Calculated properties

Crystal, Case, Functional, Remark, Smallest-magnitude principal value of the ²⁹Si hyperfine tensor [MHz], Intermediate-magnitude principal value of the ²⁹Si hyperfine tensor [MHz], ²⁹Si HF tensor principal value A_ii (largest in magnitude) [MHz]
Si, "V(Si)–F(i) complex, charge -1, spin 1, about C3v symmetry, nucleus: Si with 4 Si at 2.36 to 2.37 Å, 2.36 Å from the atom with the most spin, mean of 6 alike", HSE06, "rough, as it's sensitive to the k-mesh; the isotropic part lacks core polarization", -3.16, -3.96, -8.56